Simulation summary

formula, case, theory, remark, result
Al-terminated Al₃Ti(110) slab with H substituted at one Al site 4.0 Å below the surface, "vacancy formation included, H at the side of the vacancy", RPBE on rescaled rev-vdW-DF2 geometries, the same calculation in rev-vdW-DF2 missed its lab check on pure metals, substitutional formation energy of H on the Al site relative to ½ H₂(g) and bulk Al 2.04 eV
one antimony atom incorporated on the silicon sublattice of Ti₅Si₃ at 5.1 Å below the Si/Ti-terminated (0001) face, -, rev-vdW-DF2, this method missed its lab check on pure metals, formation energy of substitutional Sb at the Si site relative to SbH₃(g) − 3/2 H₂(g) and Si(s) -0.47 eV
"Sn_Ru in RuAl(110) (Al/Ru-terminated, site depth 4.2 Å)", -, RPBE on rescaled rev-vdW-DF2 geometries, the same calculation in rev-vdW-DF2 missed its lab check on pure metals, formation energy of substitutional Sn on the Ru site (relative to bulk solid α-Sn and Ru) 1.47 eV
Rh on one N site 4.3 Å below the TiN(100) surface, -, RPBE on rescaled rev-vdW-DF2 geometries, the same calculation in rev-vdW-DF2 missed its lab check on pure metals, Rh-for-N substitution energy vs. solid Rh (Rh source) and NH₃(g) less 3/2 H₂ (N sink) 5.41 eV
rhodium substituting for a single nickel atom 0.7 Å beneath the nickel-terminated (100) surface of delta-Ni₂Si, b < a < c setting, BEEF-vdW on rescaled rev-vdW-DF2 geometries, the same calculation in rev-vdW-DF2 missed its lab check on pure metals; the clean slab may be magnetic, E_f(Rh_Ni) vs. solid Rh and FM bulk Ni -0.21 eV
Mo₃Si(110) slab with one Rh atom substituted at the Mo site 0.6 Å below its Si-terminated surface, -, RPBE on rescaled rev-vdW-DF2 geometries, the same calculation in rev-vdW-DF2 missed its lab check on pure metals, "ΔE_sub (Rh from Rh(s), Mo to Mo(s)) -0.29 eV; solute segregation energy (zero at the corresponding site 4.1 Å deep, negative where this site is more stable) -0.84 eV"
Ir in place of one Si atom 4.2 Å below the Si-terminated MnP-type RhSi(011) surface, axes b < a < c, r²SCAN+rVV10 on rescaled rev-vdW-DF2 geometries, the same calculation in rev-vdW-DF2 missed its lab check on pure metals, "ΔE_sub (Ir from Ir(s), Si to Si(s)) 3.96 eV"
Al-terminated NiAl(100) slab with Sn substituted at one Al site 2.9 Å below the surface, -, rev-vdW-DF2, this method missed its lab check on pure metals; the clean slab may be magnetic, formation energy of substitutional Sn on the Al site (relative to bulk solid α-Sn and Al) 1.59 eV
Li on Ta's site in amorphous Ta4N, mean over sites, DFT (r2SCAN), not checked against measurements; a learned potential made the glass, E_sub (vs. bulk Li and bulk Ta) 0.85 eV
W(110) with one W atom 2.2 Å below the surface replaced by Zr, -, BEEF-vdW on rescaled rev-vdW-DF2 geometries, the same calculation in rev-vdW-DF2 missed its lab check on pure metals, "ΔE_sub (Zr from Zr(s), W to W(s)) 0.03 eV; solute segregation energy (zero at the corresponding site 4.4 Å deep, negative where this site is more stable) 0.04 eV"
Ta in place of one Ru atom 4.4 Å below the Ru(10-11) surface, -, r²SCAN+rVV10 on rescaled rev-vdW-DF2 geometries, the same calculation in rev-vdW-DF2 missed its lab check on pure metals, "ΔE_sub (Ta from Ta(s), Ru to Ru(s)) -0.79 eV"
Li_Ta in a-TaC, averaged over the different sites, PBEsol on r²SCAN geometries, not checked against measurements; a learned potential made the glass, E_sub (vs. bulk Li and bulk Ta) 1.79 eV
Ti-site K in amorphous Ru50Ti50, mean over sites, RPBE on r²SCAN geometries, not checked against measurements; a learned potential made the glass; only 1 site gave a value, E_sub (vs. bulk K and bulk Ti) 5.55 eV
Sn_Ru in a-Ru₅₀Zr₅₀, averaged over the different sites, RPBE on r²SCAN geometries, not checked against measurements; a learned potential made the glass, E_sub (vs. bulk Sn and bulk Ru) -0.08 eV
substitutional Ir at a lattice site 4.5 Å below the stepped Rh(211) surface, -, r²SCAN+rVV10 on rescaled rev-vdW-DF2 geometries, the same calculation in rev-vdW-DF2 missed its lab check on pure metals; the slab may have a lower magnetic state, "ΔE_sub (Ir from Ir(s), Rh to Rh(s)) -0.08 eV"
Zr_Ru in a-Ru₅₀Zr₅₀, averaged over the different sites, DFT (r2SCAN), not checked against measurements; a learned potential made the glass, E_sub (vs. bulk Zr and bulk Ru) 0.86 eV
K_Ta in a-Ta₄N, averaged over the different sites, PBEsol on r²SCAN geometries, not checked against measurements; a learned potential made the glass, E_sub (vs. bulk K and bulk Ta) 5.13 eV
Hf in place of one Sc atom in the top plane of the Sc-terminated ScSi(010) surface, axes c < a < b, BEEF-vdW on rescaled rev-vdW-DF2 geometries, "the same calculation in rev-vdW-DF2 missed its lab check on pure metals; run without spin, though it may be magnetic", "ΔE_sub (Hf from Hf(s), Sc to Sc(s)) 0.88 eV"
Ru_Mo defect at a depth of 2.3 Å in Mo/Si-terminated tetragonal MoSi₂(110), -, BEEF-vdW on rescaled rev-vdW-DF2 geometries, the same calculation in rev-vdW-DF2 missed its lab check on pure metals, "ΔE_sub (Ru from Ru(s), Mo to Mo(s)) 0.15 eV; solute segregation energy (zero at the corresponding site 4.6 Å deep, negative where this site is more stable) -0.22 eV"
Ta_Ru in a-Ru₇₀Ta₃₀, averaged over the different sites, RPBE on r²SCAN geometries, not checked against measurements; a learned potential made the glass, E_sub (vs. bulk Ta and bulk Ru) -0.05 eV
Sn_W in a-Ta₄₀W₃₅Si₂₅, averaged over the different sites, RPBE on r²SCAN geometries, not checked against measurements; a learned potential made the glass; only 2 sites gave a value, E_sub (vs. bulk Sn and bulk W) 1.28 eV
isolated As impurity on an outermost-layer site of the (100) surface of ferromagnetic Ni, -, rev-vdW-DF2, this method missed its lab check on pure metals, "energy to replace one nickel atom with arsenic, referred to gaseous AsH₃ less 3/2 H₂ and to ferromagnetic solid nickel -2.58 eV; solute segregation energy (zero at the corresponding site 5.2 Å deep, negative where this site is more stable) -1.24 eV"
"Nb_Co in CoAl(110) (Al/Co-terminated, site depth 0.2 Å)", -, rev-vdW-DF2, this method missed its lab check on pure metals, "E_f(Nb_Co) vs. solid Nb and FM bulk Co 1.34 eV; solute segregation energy (zero at the corresponding site 4.1 Å deep, negative where this site is more stable) -1.42 eV"
Hf in place of one Si atom 5.1 Å below the Si-terminated C49-TiSi2(021) surface, axes a < c < b, RPBE on rescaled rev-vdW-DF2 geometries, the same calculation in rev-vdW-DF2 missed its lab check on pure metals; the real surface would probably be partly covered by its own adatoms, "ΔE_sub (Hf from Hf(s), Si to Si(s)) 1.87 eV"